Calculated properties

[DFT (r2SCAN)] S substituting for Al at the Σ5 (210)[001] symmetric tilt grain boundary in L12 Al3Sc, substituting for Al 1.3 Å from the boundary plane, one solute atom per 1.12 nm² (remark: not checked against measurements): segregation energy from substitutional solution in the Al3Sc bulk (negative when the solute is bound) = -1.39 eV
[r2SCAN+rVV10] Si substituting for Sc at the coincidence interface of Al3Sc(111) with two sheets of graphene, one solute atom per 0.87 nm², matched at 3:16 surface cells, rotated by 30°, graphene strained by 1.8% and 1.8% (remark: not checked against measurements; an idealized interface, with no sites tried inside the graphene; the solute relaxes over 1 Å off that site): segregation energy at the most stable site, relative to a substitutional site in bulk Al3Sc (negative = favorable segregation) = -1.26 eV
[DFT (r2SCAN)] Al3Sc(111)/O-terminated α-quartz SiO2(0001) coincidence interface with Mn substituted on Al sites, substituting on the most open Al site, one solute atom per 0.87 nm², matched at 3:4 surface cells, rotated by 30°, SiO2 strained by 1.7% and 1.7% (remark: not checked against measurements; an idealized interface, with no sites tried inside the SiO2; the partner has distorted; a lower structure may exist): segregation energy from substitutional solution in the Al3Sc bulk (negative when the solute is bound) = 0.34 eV
[DFT (r2SCAN)] S occupying Al sites at the coincidence-lattice interface of Al3Sc(111) against Ta-terminated TaN(0001) (WC structure), substituting for Al 1.1 Å from the interface plane, one solute atom per 0.87 nm², matched at 1:4 surface cells, rotated by 0°, TaN strained by -1.6% and -1.6% (remark: not checked against measurements; an idealized interface, with no sites tried inside the TaN): segregation energy from substitutional solution in the Al3Sc bulk (negative when the solute is bound) = -0.33 eV